rVV10 run on OsKOCl4 (C2/m) finished: E_form = -1.24 eV/atom
r²SCAN run on ordered LuMo0.5W0.5N3 (R3) finished: volume per atom = 12.2 Å^3/atom
PBEsol+D3(BJ) run on MgZnO2 (P-4m2), (100) surface, 4.9 Å film (remark: doubtful: it includes the strain energy of another functional's geometry) finished: surface energy γ = 1.57 J m-2
r²SCAN+rVV10 run on In2Pt3 (P63/mmc), Bi_In center (site 3 of 3), 1-in-16 replacement (remark: doubtful: it includes the strain energy of another functional's geometry) finished: energy of substitution = 1.40 eV
HSE06 run on Li3BrI2 (Imm2) finished: calculated smallest direct gap = 5.309 eV
r²SCAN run on Ti4Pb2O9Cl2 (C2/m) finished: calculated density = 5.352 g/cm3, average nearest-neighbor distance = 2.047 Å, lattice parameter a = 16.21 Å, lattice constant b = 3.707 Å, c = 10.72 Å, conventional unit-cell parameter β = 127.8 °
SevenNet-l3i5 (machine-learned potential) run on Mo6NaSe8 (R-3), S_Se center (next to 4 Mo), 1-in-16 replacement finished: energy of substitution = -0.29 eV
HSE06 run on CdZn2STe2 (P3m1), (11-20) surface, 4.2 Å film finished: E_vac − E_CBM = 2.99 eV
SevenNet-0 (machine-learned potential) run on Bi2CaSr4O2 (P4/mmm) finished: θD^el = 192.7 K
HSEsol run on Al2ZnY3 (P4/mmm), Ga_Al center, 1-in-8 replacement finished: density of states within about 0.4 eV of the Fermi energy = 0.413 states/eV per atom
HSE06 run on GaZnPdRu (F-43m), Zn_Ga[0] center, 32-atom simulation cell, with respect to the elemental phases (remark: doubtful: it includes the strain energy of another functional's geometry) finished: ΔEf = 0.89 eV
PBEsol run on W3Mo (P4/nmm), (100) surface, 6.3 Å film finished: surface energy γ = 4.12 J m-2
r²SCAN run on Rh2PdSi2 (P4/mbm) finished: density of states within about 0.4 eV of the Fermi energy = 0.357 states/eV per atom
PBEsol+SOC run on KYIn2Cl6 (R3), Sr substituting for Y, 1 in 4 finished: total magnetization of the cell = 0.997 μ_B, largest atomic spin magnetic moment = 0.355 μ_B, maximum absolute site-resolved orbital moment m_orb = 0.001 μ_B
MACE-MPA-0 (machine-learned potential) run on Ca2Zn3In (Cm) (remark: without LO-TO splitting) finished: highest phonon wavenumber at q = 0 (without LO–TO splitting) = 164 1/cm
r²SCAN run on ordered MgMo0.25W0.75N2 (Imm2) finished: conduction-band effective mass = 0.59 m_0